r2SCAN run on BrHORb2 (P21/m, monoclinic) finished: lowest optical-branch frequency at the BZ center (negative for an imaginary mode) = 37.01 cm^-1, mean clamped-ion dielectric constant = 2.413, long-wavelength refractive index n∞ averaged over polarisation directions = 1.553
HSE06 run on LiSe2 (P21/c) finished: d_avg (Se site to first-shell neighbours) = 2.263 Å
r2SCAN+rVV10+SOC run on Ag2CdSiSeTe3 (Cm) finished: calculated minimum direct band gap = 0.565 eV
PBEsol run on GaLaZn (P4/nmm, tetragonal) finished: atomic volume = 22.7 A^3/atom